DFT results

Formula  Space group  System  Functional  Remark  Result  lab value
hexagonal AlB5P6  P-62m, hexagonal  P = 4 GPa  GFN1-xTB (tight binding)  -  volume 15.4 Å³ per atom  -
rhombohedral SnMnO3  R-3, rhombohedral  in the MnGeO3 lattice  r²SCAN  -  largest spin moment on one atom 4.447 μB  -
TaAl2  P6/mmm  -  SCAN  -  volume 15.8 Å³ per atom  -
monoclinic CoCaSi2O6  C2/c, monoclinic  spin polarization neglected  LAK  doubtful: it includes the strain energy of another functional's geometry  energy relative to the ferromagnetic start 1434 meV per Co atom  -
orthorhombic Ni6Pd3Fe2Mn  Pmm2, orthorhombic  (001)-plane biaxial strain: +2.4%  r²SCAN  -  theoretical band gap 0.00 eV  -
α-quartz SiO2  -  -  GGA-PBE  doubtful: it includes the strain energy of another functional's geometry  formation energy -2.80 eV per atom  formation enthalpy = -217.5 kcal/mol (α-quartz, rotating-bomb calorimetry)
NbW2C3  P-62m  at 10 GPa  GGA-PBEsol  -  density of states within about 0.2 eV of the Fermi level 0.400 states/eV per atom  -
tetragonal Bi2LaLiO7  I-4m2, tetragonal  -  PW91  -  volume 16.1 Å³ per atom  -